DFT results

When chalcopyrite CdSiAs2 (+3% shear deformation between [110] and [001]) is calculated with PBEsol (remark: without LO-TO splitting), the highest zone-center phonon is 382 cm⁻¹. When In2Al3Sb5 in #166 is calculated with MACE-MPA-0 (machine-learned potential), the lowest optical phonon at the zone centre (negative if imaginary) is 36.66 cm⁻¹. When BaCu2Te2 in P-3m1 (on the lattice of SrCu2Te2) is calculated with HSE06, the lowest optical phonon at the zone centre (negative if imaginary) is 41.58 cm⁻¹. We ran PBEsol on VAu in #10 and found that its volume is 15 Å³ per atom. We ran SOGGA11 on KNaMg2Sn4O10F2 in #12 (remark: doubtful: it includes the strain energy of another functional's geometry) and found that its formation energy is -1.7 eV per atom. We ran rev-vdW-DF2 on SrPdAuSi2 in #119 (under uniaxial strain of -1.2% in the [110] direction) and found that its calculated band gap is 0.0 eV. We ran r2SCAN on LiTlS in P3m1 and found that its static dielectric constant is 13. When BaPtZnIn in #8 is calculated with HSE06, the volume is 27 Å³ per atom. We ran GFN1-xTB (tight binding) on WTiS2Se2 in #187 (keeping the WNbS2Se2 lattice) (remark: without LO-TO splitting) and found that its highest zone-center phonon is 443 cm⁻¹. When BaCa3CdTe5 in #8 is calculated with PBEsol, the density is 5.159 g/cm³, the mean distance to the nearest neighbour is 3.105 Å, the lattice constant a is 14.86 Å, the lattice constant b is 4.486 Å, the lattice constant c is 11.11 Å and the β of the conventional cell is 118.9 °. When HfPd2Al in P63/mmc is calculated with r2SCAN, the calculated band gap is 0.0 eV. Experiment gives HfPd2Al (L2_1, Fm-3m) a band gap of 0 eV (a metal, no gap). When CaCdZn5Se7 in R3m is calculated with r2SCAN, the hole mass (harmonic mean over directions) is 0.498 m_e. When MgSn2HgS4 in P2/m is calculated with LDA (remark: doubtful: it includes the strain energy of another functional's geometry), the formation energy is -0.7 eV per atom. We ran LDA on LaIrAl6 in #123 and found that its formation energy is -0.5 eV per atom. We ran r2SCAN on Al2B3N4As in Imm2 (on the lattice of Al2B3N4P) and found that its mean distance to the nearest neighbour is 1.748 Å and its mean distance from the As site to its 4 nearest neighbours is 1.950 Å. We ran revTPSS on TiRuFeGe in F-43m (-1.5% uniaxial strain along [001]) and found that its calculated smallest direct gap is 0.223 eV. We ran PBEsol on V5Ni in #10 (biaxial ε∥ = +0.5%, (001) plane) (remark: doubtful: it relaxed to a cell whose proportions differ from the given one's by over 8%; without LO-TO splitting) and found that its highest zone-center phonon is 302 cm⁻¹. We ran r2SCAN+SOC on Hf2CSn MAX phase in #194 (+6.75% shear deformation between [1-100] and [0001]) and found that its calculated band gap is 0.0 eV. We ran r2SCAN on ScAgO2 in #194 (biaxial ε∥ = +0.5%, (0001) plane) and found that its hole mass (harmonic mean over directions) is 1.704 m_e, its energy relative to the unstrained cell is 0.337 meV/atom and its mean in-plane stress, positive in tension is 1.200 GPa. We ran PET-MAD-S 1.6 (machine-learned potential) on Cs2AuCl in #160 and found that its lowest optical phonon at the zone centre (negative if imaginary) is 45.83 cm⁻¹. When Cu4Zr2Se3S3 in #8 is calculated with r2SCAN+SOC, the calculated band gap is 0.6 eV. When TaRu2Ag in I-4m2 is calculated with r2SCAN (remark: doubtful), the phonon-limited resistivity at 300 K is 123 μΩ cm. When VTiSiC3 in #156 (under 1.5 GPa) is calculated with HSE06 (remark: without LO-TO splitting), the highest zone-center phonon is 816 cm⁻¹. When GaB4As2P2Sb in #1 is calculated with LDA (remark: doubtful: it includes the strain energy of another functional's geometry), the energy of mixing from GaB4P4Sb and GaB4As4Sb in the I-4 structure is 2.341 meV/atom.